Relaxed structures from a DFT study of interstitial H near the interface of pseudomorphic Al0.25Ga0.75As on GaAs(001)

They can include metastable forms and reference structures, such as a clean host or a free molecule. Learned potentials proposed many of the starting structures, and made any amorphous part.

A periodic cell (Al12As96Ga84H, charge -1), relaxed in r2SCAN:
193
Lattice="11.3359 0 0 0 11.3359 0 0 0 34.0223" pbc="T T T"
As 1.412 1.413 0.697
As 7.08 1.413 0.697
As 4.252 4.253 0.696
As 9.919 4.253 0.698
As 1.412 7.081 0.697
As 7.08 7.081 0.697
As 4.251 9.92 0.697
As 9.919 9.921 0.696
Ga 5.665 2.833 2.119
Ga 11.333 2.832 2.119
Ga 2.832 5.666 2.118
Ga 8.498 5.666 2.119
Ga 5.665 8.499 2.119
Ga 11.333 8.501 2.118
Ga 2.83 11.334 2.119
Ga 8.499 11.334 2.119
As 4.248 1.415 3.532
As 9.917 1.414 3.533
As 1.415 4.249 3.531
As 7.081 4.25 3.533
As 4.248 7.082 3.533
As 9.915 7.084 3.531
As 1.413 9.917 3.533
As 7.082 9.917 3.532
Ga 11.333 5.666 4.948
Ga 2.831 2.831 4.953
Ga 8.499 2.832 4.953
Ga 5.664 5.665 4.955
Ga 2.829 8.498 4.953
Ga 8.498 8.5 4.953
Ga 5.664 11.333 4.952
Ga 11.332 11.333 4.955
As 1.414 1.414 6.365
As 7.08 1.413 6.363
As 4.247 4.247 6.367
As 9.918 4.251 6.361
As 1.411 7.08 6.362
As 7.081 7.083 6.365
As 4.247 9.916 6.363
As 9.913 9.916 6.367
Ga 5.665 2.828 7.789
Ga 11.333 2.834 7.785
Ga 2.825 5.663 7.787
Ga 8.501 5.666 7.785
Ga 5.662 8.499 7.787
Ga 11.33 8.494 7.787
Ga 2.83 11.331 7.787
Ga 8.495 11.334 7.789
As 4.247 1.41 9.201
As 9.913 1.421 9.193
As 1.413 4.244 9.202
As 7.088 4.246 9.193
As 4.242 7.081 9.193
As 9.911 7.083 9.202
As 1.412 9.911 9.193
As 7.077 9.916 9.201
Ga 2.84 2.833 10.629
Ga 8.5 2.833 10.627
Ga 5.662 5.659 10.605
Ga 11.331 5.665 10.621
Ga 2.82 8.489 10.623
Ga 8.5 8.509 10.629
Ga 5.66 11.329 10.629
Ga 11.326 11.331 10.605
As 1.413 1.399 12.016
As 7.08 1.413 12.037
As 9.915 4.248 12.043
As 4.26 4.256 12.028
As 1.406 7.075 12.031
As 7.066 7.082 12.016
As 4.239 9.908 12.038
As 9.922 9.929 12.028
Ga 11.322 2.791 13.447
Ga 8.458 5.655 13.447
Ga 5.664 2.835 13.456
Ga 2.815 5.656 13.475
Ga 5.66 8.49 13.463
Ga 11.323 8.484 13.475
Ga 2.821 11.329 13.463
Ga 8.501 11.333 13.456
As 1.458 4.141 14.832
As 9.807 7.127 14.832
As 4.257 1.403 14.87
As 9.896 1.418 14.886
As 7.085 4.229 14.886
H 1.334 7.004 14.915
As 4.251 7.077 14.879
As 1.408 9.92 14.879
As 7.07 9.926 14.87
Ga 0.39 6.059 15.888
Ga -0.001 0.007 16.284
Ga 5.684 0.017 16.293
Ga 2.841 2.79 16.306
Ga 5.674 5.668 16.284
Ga 2.825 8.494 16.307
Ga 8.457 8.51 16.306
Ga 8.567 2.9 16.351
As 10.063 4.396 17.576
As 1.399 1.412 17.728
As 7.106 1.439 17.698
As 4.248 4.25 17.704
As 7.079 7.069 17.728
As 4.267 9.936 17.703
As 9.917 9.917 17.704
As 1.453 7.122 17.805
Ga 2.838 0 19.121
Ga 8.506 0.01 19.117
Ga 5.676 2.839 19.117
Ga 11.28 2.894 19.061
Ga 8.56 5.613 19.061
Ga 5.667 8.507 19.121
Ga 2.844 5.655 19.155
Ga 11.322 8.513 19.155
As 4.252 1.424 20.542
As 9.927 1.435 20.529
As 1.407 4.233 20.543
As 7.102 4.26 20.529
As 9.9 7.076 20.543
As 7.091 9.921 20.542
As 4.262 7.09 20.558
As 1.421 9.931 20.558
Al 0.001 0.021 21.949
Al 5.67 0.003 21.947
Ga 8.502 2.835 21.947
Al 0.002 5.671 21.943
Al 5.687 5.67 21.949
Ga 2.831 2.835 21.958
Ga 2.833 8.502 21.964
Ga 8.502 8.5 21.958
As 1.416 1.419 23.385
As 7.083 1.417 23.374
As 4.26 4.258 23.37
As 9.923 4.256 23.372
As 1.412 7.081 23.378
As 7.086 7.085 23.385
As 4.257 9.926 23.377
As 9.925 9.929 23.37
Ga 2.835 0.001 24.793
Ga 8.503 0.002 24.787
Ga -0.001 2.841 24.791
Ga 5.669 2.837 24.787
Ga 2.838 5.669 24.787
Ga 8.508 5.668 24.791
Ga 0 8.507 24.787
Ga 5.668 8.504 24.793
As 4.252 1.421 26.215
As 9.918 1.42 26.214
As 1.42 4.254 26.215
As 7.087 4.251 26.214
As 4.25 7.088 26.216
As 9.921 7.089 26.215
As 1.419 9.919 26.215
As 7.088 9.921 26.215
Al 0 0.002 27.622
Al 5.669 0.002 27.623
Ga 2.834 2.836 27.632
Ga 8.502 2.835 27.632
Al 0.002 5.671 27.623
Al 5.669 5.669 27.622
Ga 2.833 8.502 27.633
Ga 8.502 8.503 27.632
As 1.413 1.414 29.047
As 7.081 1.414 29.048
As 4.255 4.256 29.048
As 9.923 4.256 29.046
As 1.413 7.082 29.05
As 7.081 7.082 29.047
As 4.255 9.924 29.047
As 9.923 9.924 29.048
Ga 2.833 0 30.465
Ga 8.501 0 30.465
Ga -0.001 2.835 30.465
Ga 5.667 2.834 30.465
Ga 2.834 5.668 30.466
Ga 8.502 5.668 30.465
Ga 5.667 8.502 30.465
Ga 11.335 8.503 30.466
As 4.249 1.418 31.886
As 9.917 1.418 31.886
As 1.417 4.25 31.886
As 7.085 4.25 31.886
As 4.25 7.086 31.886
As 9.917 7.086 31.886
As 1.417 9.918 31.886
As 7.084 9.918 31.886
Al 5.666 -0.001 33.299
Al 11.334 0 33.298
Ga 2.832 2.833 33.307
Ga 8.5 2.833 33.307
Al 5.667 5.667 33.298
Al 11.334 5.667 33.299
Ga 2.832 8.501 33.307
Ga 8.5 8.501 33.307

A periodic cell (Al12As96Ga84H, charge -1), relaxed in r2SCAN:
193
Lattice="11.3359 0 0 0 11.3359 0 0 0 34.0223" pbc="T T T"
As 1.413 1.416 0.696
As 7.081 1.416 0.695
As 4.253 4.255 0.696
As 9.921 4.256 0.696
As 1.413 7.083 0.694
As 7.081 7.084 0.696
As 4.253 9.924 0.696
As 9.921 9.923 0.697
Ga 2.832 0.002 2.119
Ga 8.5 0.003 2.12
Ga 5.667 2.835 2.119
Ga 11.334 2.835 2.12
Ga 2.833 5.67 2.118
Ga 8.501 5.67 2.119
Ga 0 8.502 2.118
Ga 5.667 8.504 2.12
As 4.25 1.418 3.53
As 9.917 1.419 3.532
As 1.415 4.254 3.53
As 7.084 4.253 3.53
As 4.25 7.086 3.53
As 9.92 7.086 3.53
As 1.416 9.919 3.53
As 7.083 9.922 3.532
Ga 5.665 0.002 4.956
Ga 2.833 2.836 4.951
Ga 8.501 2.838 4.955
Ga 5.667 5.67 4.952
Ga 11.334 5.668 4.955
Ga 2.835 8.505 4.954
Ga 8.505 8.507 4.951
Ga 11.332 11.333 4.952
As 1.416 1.415 6.355
As 7.083 1.419 6.364
As 4.25 4.252 6.363
As 9.919 4.252 6.368
As 1.415 7.088 6.362
As 7.088 7.087 6.355
As 4.251 9.92 6.368
As 9.916 9.922 6.369
Ga 2.825 0.001 7.787
Ga 8.497 0.006 7.794
Ga 5.667 2.835 7.789
Ga 11.333 2.82 7.785
Ga 2.831 5.671 7.783
Ga 8.502 5.678 7.787
Ga 0.001 8.502 7.793
Ga 5.683 8.506 7.784
As 4.246 1.417 9.195
As 9.921 1.411 9.205
As 1.415 4.242 9.182
As 7.085 4.256 9.195
As 4.261 7.088 9.182
As 9.9 7.104 9.2
As 1.399 9.939 9.2
As 7.091 9.918 9.205
Ga 5.669 0.001 10.616
Ga 2.834 2.838 10.619
Ga 8.501 2.834 10.616
Ga 5.665 5.669 10.619
Ga 11.319 5.661 10.582
Ga 2.842 8.52 10.582
Ga 8.555 8.574 10.671
Ga 11.264 11.283 10.671
As 1.462 7.04 11.932
As 1.399 1.416 12.006
As 7.1 1.402 12.03
As 4.269 4.234 12.036
As 9.919 4.255 12.031
As 7.086 7.103 12.006
As 4.248 9.92 12.031
As 10.041 9.797 12.159
Ga 2.836 0.034 13.429
Ga 5.684 2.818 13.442
Ga 2.829 5.674 13.437
Ga 8.469 5.667 13.429
Ga 8.556 11.283 13.383
Ga 0.003 2.826 13.451
Ga 5.677 8.499 13.451
Ga 0.42 8.083 13.866
H 1.376 7.125 14.814
As 4.255 1.427 14.866
As 9.891 1.422 14.851
As 1.411 4.247 14.86
As 7.077 4.247 14.866
As 4.255 7.092 14.86
As 9.815 7.056 14.906
As 7.082 9.946 14.851
As 1.448 10.023 14.906
Ga 5.66 0.001 16.279
Ga 11.314 0.046 16.286
Ga 2.823 2.837 16.275
Ga 8.502 2.842 16.283
Ga 5.666 5.68 16.271
Ga 11.324 5.686 16.263
Ga 2.817 8.515 16.267
Ga 8.457 8.524 16.289
As 1.412 1.429 17.717
As 7.078 1.421 17.697
As 9.927 4.246 17.711
As 4.244 4.262 17.695
As 1.407 7.092 17.708
As 7.07 7.086 17.716
As 4.261 9.915 17.711
As 9.916 9.925 17.695
Ga 2.84 -0.001 19.109
Ga 8.499 0.003 19.109
Ga 5.661 2.842 19.107
Ga 11.329 2.838 19.13
Ga 2.824 5.679 19.114
Ga 8.503 5.663 19.11
Ga 5.665 8.509 19.13
Ga 11.333 8.506 19.116
As 4.246 1.425 20.539
As 9.912 1.415 20.547
As 1.416 4.256 20.546
As 7.08 4.254 20.539
As 4.243 7.09 20.546
As 9.91 7.091 20.54
As 1.415 9.925 20.54
As 7.09 9.923 20.546
Al 5.665 0.006 21.946
Al 5.664 5.672 21.948
Al 11.332 5.676 21.948
Al 11.334 0.002 21.951
Ga 2.832 2.839 21.958
Ga 8.496 2.837 21.956
Ga 2.827 8.506 21.957
Ga 8.501 8.505 21.961
As 1.411 1.417 23.376
As 7.077 1.417 23.376
As 4.253 4.258 23.377
As 9.919 4.259 23.372
As 1.409 7.086 23.378
As 7.078 7.084 23.376
As 4.252 9.928 23.372
As 9.923 9.924 23.379
Ga 2.832 0.003 24.79
Ga 8.5 0.003 24.79
Ga 5.665 2.837 24.792
Ga 11.332 2.838 24.789
Ga 2.831 5.672 24.79
Ga 8.499 5.671 24.79
Ga 5.664 8.506 24.789
Ga 11.334 8.505 24.795
As 4.247 1.421 26.214
As 9.915 1.422 26.213
As 1.415 4.253 26.213
As 7.084 4.253 26.214
As 4.247 7.09 26.213
As 9.915 7.088 26.215
As 1.417 9.921 26.215
As 7.083 9.921 26.213
Al 5.666 0.003 27.623
Al 11.334 0.003 27.623
Ga 2.831 2.837 27.633
Ga 8.5 2.837 27.634
Al 5.666 5.671 27.622
Al 11.334 5.67 27.624
Ga 2.832 8.505 27.634
Ga 8.499 8.505 27.633
As 1.411 1.416 29.047
As 7.079 1.415 29.047
As 4.253 4.258 29.046
As 9.921 4.257 29.047
As 1.411 7.083 29.047
As 7.079 7.083 29.047
As 4.254 9.925 29.047
As 9.921 9.925 29.046
Ga 2.832 0.002 30.466
Ga 8.5 0.002 30.466
Ga 5.666 2.836 30.466
Ga 11.334 2.836 30.466
Ga 2.832 5.67 30.466
Ga 8.5 5.67 30.466
Ga 5.667 8.504 30.466
Ga 11.334 8.504 30.466
As 4.248 1.42 31.885
As 9.916 1.419 31.885
As 1.417 4.252 31.885
As 7.084 4.252 31.885
As 4.249 7.088 31.885
As 9.916 7.088 31.885
As 1.416 9.92 31.885
As 7.085 9.92 31.885
Al 5.666 0.002 33.299
Al 11.334 0.002 33.299
Ga 2.833 2.836 33.308
Ga 8.501 2.836 33.308
Al 5.667 5.67 33.299
Al 11.334 5.67 33.298
Ga 2.833 8.504 33.307
Ga 8.501 8.504 33.309

A periodic cell (Al12As96Ga84H, charge -1), relaxed in r2SCAN:
193
Lattice="11.3359 0 0 0 11.3359 0 0 0 34.0223" pbc="T T T"
As 1.42 1.423 0.697
As 7.088 1.422 0.698
As 4.259 4.261 0.697
As 9.928 4.262 0.698
As 1.42 7.09 0.697
As 7.088 7.09 0.697
As 4.26 9.93 0.698
As 9.927 9.929 0.697
Ga 2.84 0.009 2.119
Ga 8.508 0.008 2.119
Ga 0.007 2.843 2.119
Ga 5.674 2.842 2.119
Ga 2.841 5.676 2.118
Ga 8.509 5.677 2.119
Ga 0.006 8.511 2.118
Ga 5.675 8.51 2.119
As 4.258 1.425 3.534
As 9.926 1.425 3.532
As 1.424 4.26 3.533
As 7.091 4.26 3.532
As 4.259 7.092 3.531
As 9.926 7.094 3.533
As 1.422 9.929 3.531
As 7.091 9.928 3.534
Ga 2.841 8.511 4.947
Ga 0.007 0.01 4.954
Ga 5.675 0.009 4.954
Ga 2.842 2.844 4.955
Ga 8.51 2.844 4.951
Ga 0.008 5.678 4.954
Ga 5.676 5.676 4.954
Ga 8.51 8.512 4.955
As 1.424 1.427 6.366
As 7.093 1.427 6.364
As 4.26 4.26 6.368
As 9.926 4.26 6.364
As 1.427 7.097 6.363
As 7.093 7.094 6.366
As 4.255 9.925 6.362
As 9.926 9.93 6.368
Ga 2.84 0.006 7.785
Ga 8.508 0.013 7.79
Ga 0.007 2.845 7.788
Ga 5.679 2.842 7.79
Ga 2.843 5.682 7.787
Ga 8.511 5.677 7.788
Ga 0.012 8.513 7.787
Ga 5.672 8.51 7.785
As 4.261 1.419 9.193
As 9.926 1.43 9.201
As 1.425 4.265 9.193
As 7.096 4.26 9.201
As 4.263 7.094 9.202
As 9.931 7.095 9.193
As 1.424 9.932 9.202
As 7.085 9.931 9.193
Ga 5.674 0.008 10.627
Ga 11.333 0.007 10.63
Ga 2.847 2.845 10.605
Ga 8.514 2.848 10.63
Ga 0.017 5.687 10.623
Ga 5.673 5.667 10.63
Ga 2.842 8.512 10.622
Ga 8.511 8.517 10.606
As 1.424 1.441 12.017
As 7.093 1.427 12.037
As 4.251 4.247 12.028
As 9.934 4.268 12.039
As 1.431 7.101 12.032
As 7.107 7.094 12.017
As 4.259 9.929 12.043
As 9.913 9.921 12.028
Ga 2.851 0.05 13.447
Ga 5.716 8.521 13.447
Ga 8.51 0.006 13.457
Ga 0.017 2.848 13.464
Ga 5.672 2.844 13.457
Ga 2.85 5.692 13.475
Ga 8.514 5.687 13.464
Ga 0.022 8.52 13.475
As 4.365 7.05 14.831
As 1.38 10.035 14.831
As 4.276 1.423 14.886
As 9.915 1.438 14.871
As 7.104 4.249 14.871
As 1.43 4.255 14.88
As 9.921 7.1 14.88
H 1.502 7.172 14.919
As 7.089 9.946 14.886
Ga 2.446 8.116 15.89
Ga 11.333 0.051 16.302
Ga 2.839 2.833 16.289
Ga 8.489 2.823 16.298
Ga 0.012 5.682 16.304
Ga 5.717 5.667 16.302
Ga 8.499 8.508 16.289
Ga 5.606 11.276 16.348
As 4.114 9.784 17.576
As 1.434 1.425 17.729
As 7.064 1.398 17.699
As 9.91 4.244 17.704
As 4.26 4.263 17.705
As 7.091 7.104 17.729
As 9.929 9.93 17.705
As 1.38 7.05 17.807
Ga 8.497 0.002 19.118
Ga 0.001 2.842 19.121
Ga 5.668 2.831 19.118
Ga 8.508 5.671 19.121
Ga 5.613 8.564 19.061
Ga 2.894 11.283 19.061
Ga 2.853 5.664 19.157
Ga 11.33 8.523 19.157
As 4.245 1.409 20.53
As 9.919 1.42 20.543
As 7.086 4.253 20.543
As 4.272 7.105 20.544
As 1.435 9.942 20.544
As 7.075 9.915 20.53
As 1.422 4.243 20.559
As 9.91 7.092 20.559
Al 5.672 0.006 21.939
Al 0.006 0.006 21.95
Ga 2.838 2.82 21.958
Ga 8.504 2.838 21.956
Al 0.005 5.675 21.954
Al 5.672 5.676 21.95
Ga 2.836 8.506 21.952
Ga 8.486 8.508 21.958
As 1.414 1.414 23.385
As 7.083 1.417 23.375
As 4.256 4.255 23.371
As 9.925 4.259 23.377
As 1.418 7.088 23.378
As 7.08 7.084 23.385
As 4.259 9.929 23.373
As 9.921 9.926 23.371
Ga 2.839 0.001 24.792
Ga 8.505 0.005 24.788
Ga 0.003 2.84 24.793
Ga 5.671 2.839 24.788
Ga 2.839 5.671 24.788
Ga 8.506 5.673 24.793
Ga 0.001 8.508 24.788
Ga 5.667 8.509 24.792
As 4.254 1.423 26.215
As 9.92 1.423 26.215
As 1.422 4.256 26.216
As 7.089 4.254 26.215
As 4.251 7.091 26.216
As 9.922 7.092 26.216
As 1.421 9.921 26.216
As 7.089 9.924 26.215
Al 0.004 0.006 27.623
Al 5.672 0.006 27.623
Ga 2.838 2.84 27.632
Ga 8.505 2.839 27.633
Al 0.005 5.675 27.624
Al 5.672 5.674 27.623
Ga 2.836 8.506 27.634
Ga 8.506 8.508 27.632
As 1.417 1.419 29.048
As 7.085 1.419 29.049
As 4.259 4.261 29.048
As 9.927 4.261 29.048
As 7.085 7.087 29.048
As 4.258 9.928 29.047
As 9.927 9.929 29.048
As 1.417 7.087 29.051
Ga 2.839 0.006 30.465
Ga 8.507 0.007 30.466
Ga 0.005 2.841 30.465
Ga 5.672 2.841 30.466
Ga 2.839 5.674 30.466
Ga 8.507 5.675 30.465
Ga 0.004 8.509 30.466
Ga 5.672 8.509 30.465
As 4.255 1.424 31.886
As 9.923 1.425 31.887
As 1.422 4.257 31.887
As 7.091 4.257 31.887
As 4.255 7.093 31.887
As 9.923 7.092 31.887
As 1.423 9.925 31.887
As 7.09 9.925 31.886
Al 0.006 0.008 33.299
Al 5.673 0.007 33.299
Ga 2.839 2.841 33.307
Ga 8.508 2.842 33.308
Al 0.006 5.676 33.299
Al 5.674 5.676 33.299
Ga 2.84 8.51 33.308
Ga 8.507 8.509 33.307

A periodic cell (Al12As96Ga84H, charge -1), relaxed in r2SCAN:
193
Lattice="11.3359 0 0 0 11.3359 0 0 0 34.0223" pbc="T T T"
As 1.416 1.413 0.699
As 7.084 1.413 0.698
As 4.255 4.252 0.699
As 9.923 4.253 0.698
As 1.415 7.081 0.697
As 7.084 7.081 0.699
As 4.255 9.921 0.697
As 9.923 9.92 0.699
Ga 0.002 2.834 2.119
Ga 5.67 2.832 2.12
Ga 2.834 5.667 2.118
Ga 8.504 5.666 2.12
Ga 0.002 8.5 2.12
Ga 5.669 8.503 2.118
Ga 2.837 11.335 2.12
Ga 8.502 11.335 2.119
As 4.253 1.416 3.534
As 9.92 1.416 3.531
As 1.417 4.252 3.533
As 7.086 4.25 3.533
As 4.25 7.086 3.528
As 9.921 7.083 3.534
As 1.419 9.917 3.532
As 7.084 9.92 3.533
Ga 0.001 -0.001 4.948
Ga 5.666 5.671 4.945
Ga 5.669 0 4.957
Ga 2.835 2.835 4.952
Ga 8.504 2.833 4.953
Ga 0.001 5.668 4.957
Ga 2.835 8.501 4.954
Ga 8.501 8.502 4.952
As 1.416 1.416 6.359
As 7.087 1.418 6.367
As 9.918 4.249 6.367
As 4.251 4.258 6.359
As 1.419 7.085 6.368
As 7.079 7.085 6.359
As 4.251 9.917 6.368
As 9.92 9.92 6.359
Ga 2.831 0.002 7.784
Ga 0.002 2.829 7.786
Ga 5.67 2.846 7.78
Ga 2.837 5.667 7.791
Ga 8.49 5.666 7.78
Ga 5.669 8.5 7.791
Ga 11.334 8.505 7.784
Ga 8.507 11.334 7.786
As 4.25 1.431 9.179
As 9.919 1.417 9.201
As 1.417 4.246 9.195
As 7.083 4.253 9.206
As 4.25 7.086 9.206
As 9.905 7.086 9.179
As 1.415 9.921 9.196
As 7.09 9.919 9.195
Ga 0 0 10.626
Ga 5.665 0.017 10.597
Ga 2.838 2.831 10.62
Ga 8.504 2.833 10.631
Ga 5.666 5.671 10.635
Ga 11.32 5.671 10.597
Ga 2.83 8.507 10.631
Ga 8.505 8.498 10.62
As 1.419 1.419 12.037
As 7.088 1.409 12.033
As 4.268 4.226 12.043
As 9.927 4.249 12.033
As 1.386 7.074 11.999
As 7.111 7.068 12.042
As 9.918 9.917 12.037
As 4.262 9.951 11.999
Ga 2.781 5.614 13.405
Ga 5.722 8.555 13.405
Ga 8.509 0.001 13.462
Ga 5.704 2.829 13.478
Ga 11.334 2.827 13.461
Ga 8.507 5.633 13.478
Ga 0.005 8.49 13.452
Ga 2.846 11.331 13.452
H 2.97 8.367 13.689
As 3.976 7.36 14.611
As 4.253 1.418 14.877
As 9.917 1.419 14.882
As 1.423 4.225 14.889
As 7.078 4.258 14.906
As 9.918 7.083 14.877
As 1.413 9.923 14.854
As 7.111 9.913 14.89
Ga 5.524 5.813 16.105
Ga 2.858 2.836 16.331
Ga 8.498 2.838 16.283
Ga 0.005 5.667 16.286
Ga 8.501 8.478 16.331
Ga 0.002 11.334 16.266
Ga 5.67 11.331 16.287
Ga 2.784 8.552 16.366
As 1.416 1.405 17.711
As 7.086 1.411 17.709
As 4.3 4.277 17.687
As 9.925 4.25 17.709
As 7.06 7.037 17.687
As 1.412 7.064 17.741
As 4.272 9.924 17.74
As 9.932 9.921 17.711
Ga 2.841 0.005 19.137
Ga 0.008 2.833 19.12
Ga 5.657 2.835 19.113
Ga 2.86 5.633 19.119
Ga 8.501 5.679 19.113
Ga 5.703 8.477 19.119
Ga 11.331 8.495 19.137
Ga 8.504 11.328 19.119
As 9.921 1.415 20.543
As 7.093 4.244 20.539
As 4.256 7.08 20.543
As 4.257 1.414 20.562
As 1.425 4.244 20.553
As 9.922 7.079 20.562
As 1.425 9.911 20.551
As 7.093 9.911 20.553
Al 5.675 5.661 21.948
Ga 2.839 2.829 21.969
Ga 8.504 2.832 21.958
Al 0.011 5.665 21.958
Ga 2.843 8.493 21.963
Ga 8.508 8.497 21.969
Al 0.004 11.333 21.952
Al 5.671 11.325 21.958
As 1.416 1.407 23.383
As 7.086 1.408 23.379
As 9.928 4.25 23.379
As 4.262 4.252 23.382
As 1.423 7.076 23.387
As 7.084 7.074 23.383
As 4.26 9.914 23.386
As 9.929 9.92 23.383
Ga 0.003 2.829 24.795
Ga 5.674 2.829 24.794
Ga 2.843 5.664 24.799
Ga 8.507 5.662 24.794
Ga 0.007 8.498 24.796
Ga 5.673 8.494 24.799
Ga 2.838 11.33 24.796
Ga 8.507 11.333 24.795
As 4.254 1.414 26.218
As 9.922 1.414 26.221
As 1.423 4.245 26.219
As 7.091 4.245 26.22
As 4.255 7.081 26.225
As 9.922 7.082 26.218
As 1.423 9.914 26.222
As 7.091 9.914 26.219
Ga 2.838 2.83 27.637
Ga 8.506 2.83 27.638
Al 0.005 5.664 27.626
Al 5.674 5.662 27.629
Ga 2.838 8.498 27.639
Ga 8.507 8.498 27.637
Al 0.004 11.332 27.628
Al 5.672 11.332 27.627
As 1.417 1.41 29.052
As 7.084 1.41 29.052
As 4.258 4.251 29.052
As 9.927 4.252 29.051
As 1.416 7.077 29.052
As 7.085 7.078 29.052
As 4.259 9.92 29.052
As 9.926 9.92 29.052
Ga 0.004 2.831 30.469
Ga 5.671 2.831 30.469
Ga 2.838 5.665 30.469
Ga 8.506 5.665 30.469
Ga 0.003 8.499 30.469
Ga 5.672 8.499 30.469
Ga 2.837 11.333 30.469
Ga 8.505 11.333 30.469
As 4.253 1.416 31.889
As 9.921 1.416 31.889
As 1.421 4.248 31.889
As 7.088 4.248 31.889
As 4.253 7.083 31.889
As 9.921 7.084 31.889
As 1.42 9.916 31.889
As 7.089 9.916 31.889
Ga 2.837 2.832 33.31
Ga 8.504 2.832 33.309
Al 0.002 5.666 33.3
Al 5.67 5.666 33.302
Ga 2.836 8.5 33.309
Ga 8.505 8.5 33.31
Al 0.002 11.334 33.302
Al 5.67 11.334 33.3

A periodic cell (Al12As96Ga84H, charge -1), relaxed in r2SCAN:
193
Lattice="11.3359 0 0 0 11.3359 0 0 0 34.0223" pbc="T T T"
As 1.409 1.417 0.7
As 7.077 1.416 0.699
As 4.248 4.256 0.7
As 9.916 4.256 0.699
As 1.409 7.083 0.698
As 7.077 7.085 0.7
As 4.249 9.924 0.698
As 9.916 9.924 0.7
Ga 2.831 0.002 2.119
Ga 8.496 0.002 2.121
Ga 5.663 2.835 2.12
Ga 11.331 2.837 2.121
Ga 2.828 5.67 2.121
Ga 8.498 5.67 2.12
Ga 5.663 8.505 2.121
Ga 11.331 8.502 2.119
As 4.248 1.417 3.534
As 9.915 1.419 3.533
As 1.411 4.253 3.535
As 7.08 4.253 3.531
As 4.246 7.087 3.533
As 9.916 7.085 3.534
As 1.415 9.918 3.529
As 7.08 9.922 3.535
Ga 5.663 5.67 4.949
Ga -0.001 11.334 4.946
Ga 5.664 0.001 4.958
Ga 2.83 2.834 4.953
Ga 8.497 2.836 4.954
Ga 11.332 5.669 4.958
Ga 2.829 8.504 4.955
Ga 8.499 8.503 4.953
As 1.413 1.411 6.36
As 7.082 1.419 6.368
As 4.248 4.253 6.36
As 9.913 4.251 6.368
As 1.413 7.088 6.369
As 7.08 7.085 6.36
As 4.245 9.92 6.369
As 9.922 9.92 6.36
Ga 2.828 0.002 7.792
Ga 8.51 0.002 7.781
Ga 5.662 2.839 7.787
Ga 11.33 2.823 7.781
Ga 2.833 5.667 7.785
Ga 8.493 5.671 7.787
Ga 5.666 8.5 7.785
Ga 11.331 8.505 7.792
As 4.248 1.423 9.196
As 9.917 1.416 9.207
As 1.414 4.237 9.18
As 7.081 4.252 9.202
As 4.25 7.083 9.197
As 9.91 7.085 9.196
As 1.414 9.919 9.207
As 7.095 9.919 9.18
Ga 2.827 2.838 10.621
Ga 8.496 2.837 10.632
Ga 5.664 5.669 10.627
Ga 11.334 5.652 10.597
Ga 2.835 8.498 10.632
Ga 8.495 8.506 10.621
Ga -0.001 11.334 10.636
Ga 5.681 11.335 10.597
As 1.397 1.443 12.043
As 7.073 1.42 12.034
As 4.245 4.25 12.038
As 9.913 4.26 12.034
As 1.402 7.054 12
As 7.082 7.088 12.038
As 4.279 9.931 12
As 9.89 9.936 12.043
Ga 2.884 0.055 13.406
Ga 11.279 8.449 13.406
Ga 8.494 0.036 13.479
Ga 5.665 2.842 13.463
Ga 11.297 2.839 13.478
Ga 2.818 5.674 13.453
Ga 8.491 5.667 13.462
Ga 5.659 8.515 13.453
H 2.694 8.639 13.692
As 1.689 9.644 14.611
As 4.242 1.444 14.89
As 9.923 1.41 14.907
As 7.083 4.249 14.882
As 1.411 4.25 14.877
As 4.252 7.082 14.855
As 9.889 7.091 14.89
As 7.083 9.922 14.877
Ga 0.141 11.193 16.106
Ga 5.659 0.002 16.287
Ga 2.806 2.833 16.332
Ga 8.502 2.831 16.284
Ga 5.663 5.671 16.267
Ga 11.331 5.674 16.287
Ga 8.5 8.527 16.332
Ga 2.88 8.452 16.367
As 1.365 1.393 17.688
As 7.076 1.419 17.71
As 4.249 4.265 17.712
As 9.914 4.257 17.71
As 1.392 7.08 17.741
As 7.069 7.084 17.712
As 4.252 9.941 17.741
As 9.941 9.969 17.688
Ga 2.804 0.036 19.119
Ga 0.008 2.834 19.114
Ga 5.656 2.836 19.12
Ga 2.824 5.664 19.138
Ga 8.497 5.677 19.12
Ga 5.669 8.51 19.138
Ga 11.297 8.529 19.119
Ga 8.499 11.325 19.114
As 9.908 1.425 20.539
As 7.079 4.254 20.544
As 1.408 9.925 20.544
As 4.239 1.425 20.553
As 1.407 4.255 20.563
As 4.24 7.093 20.552
As 9.908 7.094 20.553
As 7.077 9.925 20.563
Al 11.325 0.008 21.948
Al 5.653 0.004 21.959
Ga 2.825 2.84 21.97
Ga 8.496 2.837 21.959
Al 5.661 5.672 21.953
Al 11.329 5.68 21.959
Ga 2.821 8.512 21.963
Ga 8.492 8.508 21.97
As 1.402 1.417 23.383
As 7.072 1.419 23.38
As 4.248 4.262 23.384
As 9.914 4.261 23.38
As 1.404 7.091 23.388
As 7.071 7.085 23.384
As 4.242 9.929 23.387
As 9.916 9.931 23.383
Ga 2.822 0.005 24.8
Ga 8.493 0.007 24.795
Ga 5.661 2.839 24.796
Ga 11.326 2.84 24.795
Ga 2.826 5.675 24.797
Ga 8.493 5.672 24.796
Ga 5.658 8.507 24.797
Ga 11.328 8.511 24.8
As 4.242 1.424 26.22
As 9.909 1.424 26.22
As 1.41 4.255 26.219
As 7.079 4.254 26.222
As 4.242 7.091 26.223
As 9.909 7.091 26.22
As 1.409 9.924 26.226
As 7.078 9.923 26.219
Al 5.66 0.005 27.627
Al 11.327 0.006 27.63
Ga 2.826 2.839 27.637
Ga 8.494 2.838 27.639
Al 5.66 5.672 27.629
Al 11.328 5.673 27.627
Ga 2.826 8.507 27.64
Ga 8.494 8.507 27.638
As 1.406 1.418 29.053
As 7.074 1.417 29.052
As 4.248 4.259 29.052
As 9.916 4.259 29.052
As 1.405 7.085 29.053
As 7.074 7.085 29.052
As 4.248 9.927 29.053
As 9.915 9.927 29.053
Ga 2.827 0.004 30.47
Ga 8.495 0.004 30.47
Ga 5.661 2.838 30.47
Ga 11.329 2.838 30.47
Ga 2.827 5.672 30.47
Ga 8.495 5.672 30.47
Ga 5.661 8.506 30.47
Ga 11.329 8.506 30.47
As 4.244 1.421 31.89
As 9.912 1.421 31.89
As 1.412 4.253 31.89
As 7.079 4.253 31.89
As 4.244 7.089 31.89
As 9.912 7.089 31.89
As 1.411 9.921 31.89
As 7.08 9.921 31.89
Al 5.662 0.003 33.301
Al 11.33 0.003 33.303
Ga 2.828 2.837 33.311
Ga 8.496 2.837 33.31
Al 5.662 5.671 33.303
Al 11.33 5.671 33.301
Ga 2.828 8.505 33.31
Ga 8.496 8.505 33.311
